Task: estimate the DFT-r2SCAN result for an O atom (bonded to 3 In; 3.56 Å from the defect) at an O vacancy (charge +2; the missing O was bonded to 1 In, 1 Ga and 2 Zn; nearest metals In at 2.3 Å, Zn at 2.4 Å, Zn at 2.5 Å, Ga at 2.8 Å and Zn at 3.4 Å) in amorphous InGaZnO4 of low density (5.24 g/cm³) (remark: such values missed their lab check; a learned potential made the glass).
Answer: C_Q (e²qQ/h) of ¹⁷O 6.64 MHz and quadrupolar asymmetry 0.14

Task: estimate the rev-vdW-DF2 result for SiBrCl* decomposition to SiBr* + Cl* on the Si termination of C49-TiSi2(021) in the a < c < b cell setting.
Answer: dTS(Cl-Si), breaking bond 2.35 angstrom, modulus of the imaginary harmonic frequency of the transition structure on a rigid slab 18 cm-1, Bader charge on the adsorbate in the transition state (net) -0.48 e and zero-point vibrational energy correction to the forward reaction barrier -0.02 eV

Task: estimate the CCSD(T)//ωB97X-D3(BJ) result for the gas-phase dissociative ionization e⁻ + SiFCl3 → SiFCl2⁺ + Cl + 2 e⁻ (remark: not checked against measurements).
Answer: thermochemical onset at 0 K 12.94 eV

Task: estimate the RPBE//r2SCAN+rVV10 result for the reaction 1/2 O2(g) → O(surface) on O adsorbed on clean Cu(111), coverage 4.6 nm⁻² (surface unit cell of 0.66 nm²) (remark: r2SCAN+rVV10 missed its lab check).
Answer: mean differential reaction energy over the range from zero to this coverage -1.18 eV and mean reaction energy between 1.5 nm⁻² and this coverage -1.19 eV

Task: estimate the HSE06 + transition-state theory with a kT/h prefactor result for a regular O site near the interface of a-Al2O3 deposited on bixbyite In2O3(001) (3.1 Å into the amorphous Al2O3 from interface 2, total charge +1, reaction: O-H → H on another O, sought towards the channel's middle) (remark: one path at one site in one model; may include a change elsewhere in the stack; not checked against measurements).
Answer: order of magnitude, log10(k/s⁻¹), of the forward rate with zero-point vibrational energy correction at 125 °C 6.7 and order of magnitude, log10(k/s⁻¹), of the forward rate with zero-point vibrational energy correction at 400 °C 9.5

Q: What does PW6B95-D3(BJ)//ωB97X-D3(BJ) give for the reactant complex (RC) for the ligand-exchange reaction RuCl2(CO)3 + Si2H6 → RuHCl(CO)3 + SiH3SiH2Cl in the gas phase (S = 0) (remark: not checked against measurements)?
A: The enthalpy change from the free reactants at 298 K is -74.6 kJ mol⁻¹.

Task: estimate the DFT-r2SCAN result for interstitial silicon (Si_i) in tetragonal Mo5Si3 [I4/mcm, tetragonal] (remark: not checked against measurements).
Answer: E_f,eff (300 °C, stoichiometric composition) 4.94 eV

Task: estimate the DFT-HSE06 result for extra O atom at an interstitial site near the amorphous Al2O3/amorphous InGaZnO4 interface (5.3 Å into the amorphous InGaZnO4 from interface 2, bonded to 1 Ga + 1 O + 1 Zn at charge +2, bonded to 1 Ga + 2 In at charge -2) (remark: one site in one model; this method missed its lab check).
Answer: A_iso(17O) of the atom with the highest spin population, q = +1 -42.5 MHz

Q: What does transition-state theory with Eckart tunneling on ωB97M-V//ωB97X-D3(BJ) give for the gas-phase ligand exchange IrCp(CO)2 + AlCl3 → IrCl(CO)2 + AlCpCl2 (remark: not checked against measurements; in ωB97M-V at 300 °C it's limited by the products' separation, so only an upper bound; one step's saddle wasn't found in DFT; the pair may be trapped as a complex)?
A: The log10 k_HPL at 100 °C (k in cm³/molecule/s) is -29.6, the log10 k_HPL at 200 °C (k in cm³/molecule/s) is -25.0, the log10 k_HPL at 300 °C (k in cm³/molecule/s) is -22.0 and the log10 k_HPL at 400 °C (k in cm³/molecule/s) is -19.8.

Q: What does optB88-vdW//rev-vdW-DF2 give for the elementary step HCOOH* → HCOO* + H* on Rh(111) precovered with 1.9 cyclopentadienyl groups per nm² (1.57 nm² surface supercell) (remark: not checked against measurements; an adsorbed state may be short-lived)?
A: The ΔE_rxn (species adsorbed separately) is -0.77 eV.

Q: What does ωB97M-V//r2SCAN+rVV10 give for the reaction HfI4 → HfI3* + I* on amorphous TiO2 with 4.1 OH per nm² (1.46 nm² cell) (remark: r2SCAN+rVV10 missed its lab check on barriers; one patch of a glass that a learned potential made)?
A: The ΔE‡ (from the adsorbed state) is 0.95 eV and the transition-state energy relative to the separated reactants is -1.50 eV.

Q: What does optB88-vdW//rev-vdW-DF2 give for TaCp(CO)2 adsorbed on Al-terminated Al3Ta(110) (remark: the same calculation in rev-vdW-DF2 missed its lab check; some starts fell apart, so it may be short-lived)?
A: The E_f (vs. Ta(s), CH4(g), H2O(g), H2(g)) is 7.02 eV.

Task: estimate the DFT-HSE06 result for Si dangling-bond defect backed by Ge, O and Si, one each, near the interface of HfO2/SiO2 on Si0.75Ge0.25(001) strained to Si (0.6 Å into the Si0.75Ge0.25 from interface 1, the upper (001) face of Si0.75Ge0.25 against SiO2, total charge 0, reaction: among the atoms of Si-Cl + H2O, a step that breaks Si-Cl and O-H and forms Si-O, Hf-Cl and O-H) (remark: one path at one site in one model; a more direct path may be much lower; not checked against measurements).
Answer: energy barrier from the initial state to the transition state 1.91 eV and reverse barrier 4.00 eV

Task: estimate the r2SCAN-D4//ωB97X-D3(BJ) result for dissociative electron ionisation of an isolated SbF3 molecule giving neutral SbF2, F⁺ and 2 outgoing electrons (remark: not checked against measurements).
Answer: thermochemical onset at 0 K 22.50 eV

Task: estimate the LAK ΔSCF on r2SCAN geometries result for amorphous In-Ga-Zn oxide (In:Ga:Zn = 1:1:2) (defect-free) (remark: such values missed their lab check; a learned potential made the glass).
Answer: change in the mean binding-energy difference O 1s less Ga 2p (relative to crystalline β-Ga2O3, mean over 6 quenched samples) -0.22 eV, change in the mean binding-energy difference O 1s less Ga 2p (relative to crystalline β-Ga2O3, lowest of 6 quenched samples) -0.34 eV, change in the mean binding-energy difference O 1s less Ga 2p (relative to crystalline β-Ga2O3, highest of 6 quenched samples) -0.08 eV, 1σ spread of the change in the mean binding energy difference (O 1s − Ga 2p) across 6 quenched samples 0.09 eV, change in the mean binding-energy difference O 1s less In 3d (relative to crystalline In2O3, mean over 6 quenched samples) 0.14 eV and change in the mean binding-energy difference O 1s less In 3d (relative to crystalline In2O3, lowest of 6 quenched samples) 0.06 eV

Task: estimate the DFT-r2SCAN result for arsenic at the zinc position (AsZn) in ZnSe.
Answer: Q_Bader(As), q = +2 0.65 e, Q_Bader(As), q = +1 0.65 e, Q_Bader(As), q = 0 0.42 e and Q_Bader(As), q = -1 0.17 e

Q: What does harmonic transition-state theory on RPBE//rev-vdW-DF2 give for the reaction Si2H6* → 2 SiH3* on Si-terminated tetragonal MoSi2(112) precovered with 16.9 Si per nm² (1.24 nm² surface supercell) (remark: the surface itself rearranges; the layer rearranges into a lower form than its reference; the layer has a lower arrangement that the search missed; counts from the reactant's rearranged layer)?
A: The log10 of the site-normalized backward rate constant in s⁻¹ at unit coverages, 300 °C is -11.4.

Task: estimate the optB86b-vdW on r2SCAN geometries result for aluminum diffusion by exchange with a vacancy in tetragonal Nb4N3 [I4/mmm, tetragonal] (occupying the Nb lattice site, associated with a missing Nb atom) (remark: not checked against measurements).
Answer: Eb(solute–vacancy), with Eb > 0 for attraction 0.15 eV

Task: estimate the B3LYP-D4/C-PCM with no outer waters result for aqueous-phase [Mn(NH2OH)2(H2O)4]2+ (octahedral, sextet, ligand bound by 1 O on N and 1 amine N, protonated at O on N and amine N; ligand, in any protonation state: hydroxylamine).
Answer: bond length from Mn to the ligand's O on N 2.155 Å, manganese–amine nitrogen bond length 2.281 angstrom, length of the shortest Mn–OH₂ bond 2.216 angstrom and d_max(Mn–OH2) 2.266 angstrom

Task: estimate the LAK on r2SCAN geometries result for an O atom (bonded to 3 Ga at 1.89 to 1.91 Å) (the higher in coupling of 2 such) in a-InGaO (In:Ga = 1:5) (quenched sample no. 1, free of defects) (remark: such values missed their lab check; a learned potential made the glass).
Answer: C_Q (e²qQ/h) of ¹⁷O 5.58 MHz

Q: What does LC-ωPBE-D3(BJ)/SMD//B3LYP-D4 with no outer waters give for the aqueous conversion of [Sn(OH)5(H2O)]⁻ (octahedral, singlet) to [Sn(OH)5]⁻ (trigonal bipyramidal, singlet) (balanced by liquid water) (remark: not checked against measurements)?
A: The standard Gibbs energy difference (products − reactants) at 25 °C is -6.6 kJ mol⁻¹.

Task: estimate the rev-vdW-DF2 result for the band of the Si-H stretch of SiH2 bonded to two O (2 modes per cell) at the reacting site after the step O-SiH3* + H2O → O-SiH2(OH)* + H2 (earlier: SiH3(NiPr2) binds at O-H and loses NiPr2 as HNiPr2) on hydroxylated (101) face of α-cristobalite SiO2 with 4.9 OH nm⁻² present as single silanols (1.6 nm² supercell) (remark: such values missed their lab check in r2SCAN+rVV10; the product may have lower forms).
Answer: mean harmonic wavenumber weighted by IR intensity 2193 cm-1

Q: What does r2SCAN ΔSCF on r2SCAN+rVV10 geometries give for a surface Hf atom (bonded to 6 O and 2 H, and to B of the adsorbate; 1.3 Å below the adsorbate-free surface's top heavy atom) beside reacted B2H6 (rearranged) on bare monoclinic HfO2(-111) (coverage 0.76 per nm²) (remark: its lab check passed, but had no case like this; its calibration, in a metal, may not carry over; other products may be lower; less sure for a transition metal in a compound)?
A: The EB(Hf 4f7/2) (adsorbate-free surface E_vac = 0, calibrated to one experimental line) is 21.67 eV.

Task: estimate the r2SCAN + harmonic transition-state theory result for oxygen atom at a regular site near the amorphous Al2O3/amorphous In3GaZn2O8 interface (3.2 Å into the amorphous Al2O3 from interface 2, total charge +1, reaction: O-H → H on another O, sought towards the channel's middle) (remark: one path at one site in one model; the bonds that change differ from those named; only H's modes are counted, with one too many at the saddle; no tunnelling; not checked against measurements).
Answer: KIE (kH/kD) of the forward reaction at 125 °C 0.7 and KIE (kH/kD) of the forward reaction at 400 °C 0.8